Calculated properties

compound & space group & theory & remark & ω_max(Γ) [cm-1] \\
\hline
Ta5Cr & No. 123 & SevenNet-l3i5 (machine-learned potential) & without LO-TO splitting & 249 \\
Pd3Cd & No. 221 & rev-vdW-DF2 & without LO-TO splitting & 203 \\